Simulation summary

| compound | system | functional | remark | formation energy [eV] |
|---|---|---|---|---|
| orthorhombic Ca2Si | V(Ca)^× defect (3-fold site), 24-atom cell, Ca-rich | PBEsol | doubtful | 2.74 |